Calculated properties

CoSn-type FeSn | r²SCAN | density ρ 7.89 g/cc | energy of cohesion 3.89 eV per atom | N(EF) 0.446 per eV per atom
Al4TaN5 in P3m1, No. 156 | r²SCAN | formation enthalpy -1.43 eV per atom
LiNb2S4 in C2/m | r2SCAN+rVV10 | theoretical bandgap energy 0.00 eV
CaMg2Mn2(CN2)5 in P-1 | r2SCAN+rVV10 | electron density-of-states effective mass 3.47 m_0 | hole density-of-states effective mass 5.85 m_0 | smallest splitting between the lowest and next conduction bands near the conduction band minimum 0.21 eV | m*e along the lightest axis 1.10 m_0 | absolute CBM offset between spin channels 0.00 eV | energy of the next band above the CBM at the same k-point, relative to the CBM 0.36 eV
Hg2InGaAl2S8 in P-4, (100) surface | HSE06, as a correction to r2SCAN+rVV10 (remark: about 0.7 eV less on a face of like energy) | HSE06 ionization potential 7.60 eV | depth of the HSE06 conduction band minimum below the vacuum level 4.58 eV
CuAu3Be4 in R3, No. 146 | r²SCAN | formation enthalpy -0.11 eV per atom
LiFeO2 in Pnma, No. 62 | HSE | theoretical bandgap energy 2.85 eV
K2CuVSe4(013) in Fddd, No. 70 | r2SCAN+rVV10 | γ_surf 0.28 J m⁻²
Ni(NO3)2·2H2O in P21/c, No. 14 | r2SCAN+U+rVV10 | theoretical bandgap energy 3.57 eV
Hf2ZrB6 in P6/mmm, No. 191, dilute-limit Cu incorporation | r²SCAN | Cu solution enthalpy 0.89 eV | Cu solution enthalpy at saturation 1.15 eV | volume change per Cu solute atom 9.2 Å^3 | excess of the dissolution enthalpy at saturation over its element-referenced value 0.26 eV
InSbO2F4 in P2/c | HSE | theoretical bandgap energy 3.33 eV
Ta6W5Bi2 in I4/mmm | r²SCAN | bulk modulus B 104 GPa
Cs2LiY3Se6 in P321, No. 150 | HSE | theoretical bandgap energy 2.76 eV
SmYGe2 in Pmn21, No. 31 | GGA-PBEsol | shear modulus 60 GPa | tensile modulus 147 GPa
Y2CoOs3Si4 in P42/mcm | r²SCAN | mean atomic volume 16.2 Å³ per atom
HfV2O7(10-10) in P63/mmc, No. 194 | r²SCAN | ΔE_ads(H2O) at a metal/metalloid cation site -1.67 eV | ΔE_ads(NH3) at a metal/metalloid cation site -1.73 eV | adsorption energy difference (H2O minus NH3) at a metal or metalloid cation site 0.06 eV
RbAl2Hf2N5 in P-3m1, No. 164 | r2SCAN+rVV10 | shear modulus 92 GPa | tensile modulus 231 GPa
NaCaYMgCo3Si3 in P4/nmm | r2SCAN+rVV10 | mean atomic volume 18.5 Å³ per atom
Si7C5 in Pmc21, No. 26 | HSE | density ρ 3.10 g/cc | energy relative to the most stable decomposition products 184 meV/atom
IrVO4 in Cmmm, No. 65 | r²SCAN (remark: the magnetic order is undecided) | magnetic moment per atom 0.11 μB per atom
CsNO2(01-12) in P3121, No. 152 | r²SCAN | ionization potential 4.77 eV
TbZr2Ru3(001) in P4/mmm, No. 123 | RPBE | ΔE_H (RPBE) -0.76 eV | energy of adsorption of OH (GGA-RPBE) -1.47 eV | energy of adsorption of H minus that of OH using the Hammer–Hansen–Nørskov revised PBE (RPBE) functional 0.71 eV
BeZr4Ta2Br12 in P-1, No. 2 | r2SCAN+rVV10 | formation enthalpy -1.22 eV per atom
Mo4SiSe8 in F-43m, No. 216, neutral molybdenum vacancy defect | r2SCAN+rVV10 | net moment change per monovacancy (ΔM_vac) 0.00 μB
ZrTa3C3As2 in P2/m | r²SCAN | bulk modulus B 75 GPa
ZnIn2SnN4 in Pmn21, No. 31 | HSE | magnetic moment per atom 0.00 μB per atom
Zn3C4H4Cl6 in P-1, No. 2 | r²SCAN | formation enthalpy -0.77 eV per atom
Th2Ta2C3(001) in C2/m, No. 12 | GGA-PBEsol | work function 2.66 eV
Tm2ZrNi2 in C2/m, No. 12 | r²SCAN | bulk modulus B 74 GPa
Mn2FeRh3(0001) in P-3m1, No. 164 | r²SCAN | work function 4.11 eV
Lu4Ga12H in C2/m, no spin | r²SCAN | formation enthalpy -0.41 eV per atom
LiCu4Mg9BeAl5Te20 in P1, No. 1 | r2SCAN+rVV10 | magnetic moment per atom 0.00 μB per atom